Simulation summary

HSE06 run on SrCaAl2Si2N6 (P1) finished: calculated least direct gap = 4.63 eV, calculated band gap with spin-orbit coupling = 4.63 eV
r²SCAN run on Y4Mg3 (I4/mmm, No. 139) finished: formation energy = -0.05 eV per atom